* Si/Ti-terminated C54-TiSi₂(131) slab with F in a subsurface interstitial position, axes a < b < c, the most weakly bound atom of an adsorbed layer of 5.4 F atoms/nm² (4 per cell), with the others left on the surface, most stable site 2.15 to 4.3 Å deep: r2SCAN+rVV10 on rescaled rev-vdW-DF2 geometries (remark: the same calculation in rev-vdW-DF2 missed its lab check on pure metals; metastable, as a structure with a displaced host atom lies lower) energy relative to the F adatom 3.04 eV
* subsurface F (interstitial) at stepped Mo(321), the most weakly bound atom of an adsorbed layer of 10.8 F atoms/nm² (6 per cell), with the others left on the surface, most stable site 2.15 to 4.3 Å deep: r2SCAN+rVV10 on rescaled rev-vdW-DF2 geometries (remark: the same calculation in rev-vdW-DF2 missed its lab check on pure metals) energy relative to the F adatom 5.39 eV